Computed values

amorphous In-Ga-Zn oxide (In:Ga:Zn = 10:1:1), O atom (neighbours Zn at 1.98 Å (which has 4 O), Zn at 1.99 Å (5 O), In at 2.13 Å (5 O), In at 2.14 Å (5 O)), defect-free, quenched sample 4, 1 eV broadening, energy scale calibrated to ZnO's measured peak | r²SCAN with a full core hole (remark: not checked against measurements; a learned potential made the glass) | peak cross-section of the O K-edge absorption (1st of 4 peaks) 1.07 Mb | peak cross-section of the O K-edge absorption (2nd of 4 peaks) 0.54 Mb | peak cross-section of the O K-edge absorption (3rd of 4 peaks) 0.51 Mb | peak cross-section of the O K-edge absorption (4th of 4 peaks) 0.66 Mb
non-crystalline MgSiO3, reaction Mg-O + H2O → Mg-OH + H-O of one molecule with one Mg-O bond, at one 1.91 Å bond picked for a low transition state, with the attacked Mg bonded to 5 O, and the leaving O to 1 Si and 2 Mg at angles of 88° and 170° to the bond | r²SCAN on r²SCAN+rVV10 geometries (remark: the same calculation in r2SCAN+rVV10 missed its lab check on reaction energies; a learned potential made the glass; other bonds change too; the search is unsure in glasses with a metal; the attacked bond doesn't fully break) | reaction energy (from the free gas and the empty glass, negative if favourable) -0.71 eV
WCl + F⁻ channel of DEA to gaseous WFCl | PBE0-D3(BJ)//ωB97X-D3(BJ) (remark: not checked against measurements; includes a large, rough spin-orbit shift; a ground state's spin is unsure) | thermochemical threshold energy at 0 K 2.42 eV
InGaZnO4 quenched into the amorphous state at 270 K ps⁻¹, O atom (neighbours Zn at 1.92 Å (which has 4 O), Zn at 1.95 Å (4 O), Zn at 1.99 Å (4 O), Zn at 2.03 Å (4 O); 3.13 Å from the defect) at an O vacancy (charge +2; the missing O was bonded to 2 In and 2 Zn; nearest metals In at 2.2 Å, In at 2.4 Å, Zn at 2.7 Å, Zn at 2.9 Å and Zn at 3.1 Å) | HSE06 ΔSCF on r²SCAN geometries (remark: not checked against measurements; a learned potential made the glass; without the cell's charged background, about 0.2 eV higher per unit of positive charge) | core-level O 1s binding-energy shift (relative to its element's mean in the defect-free film) 0.77 eV
reaction Hf(CH3NCH2)(N(CH3)2)3* → Hf(N(CH3)2)3* + CH3NCH2* on Hf/N-terminated HfN(100) | rev-vdW-DF2 (remark: this method puts whole depositions too far uphill; the program warned about an electronic state) | reaction energy (each species adsorbed separately) 0.69 eV
pre-reactive complex for the oxidative addition reaction IrCl(CO)2 + NH3 → IrH(NH2)Cl(CO)2 in the gas phase, singlet | r²SCAN-D4//ωB97X-D3(BJ) (remark: not checked against measurements) | enthalpy at 298 K relative to the separated reactants -156.6 kJ/mol
H_i defect in amorphous In-Ga-Zn oxide, cation ratio In:Ga:Zn = 2:1:2, mean over O sites bonded to 3 In | DFT (r2SCAN) (remark: a learned potential made the glass; not checked against measurements) | energy relative to the average O site (charge +1) -0.27 eV
anatase TiO2:Al (2 Al replacing Ti, 1 O vacancy, 8-formula-unit cell), lowest arrangement found, (001) film at -2% biaxial strain, space group P-1, the ideal anatase cell's axes a ≤ b | DFT-PBEsol (remark: the same calculation in PBEsol on the r2SCAN+rVV10 structure missed its lab check; the anatase cell is partly reconstructed; functionals give different forms of the anatase cell; its symmetry isn't settled) | optical permittivity along a 5.58 | optical permittivity along b 5.60 | optical permittivity along c 5.63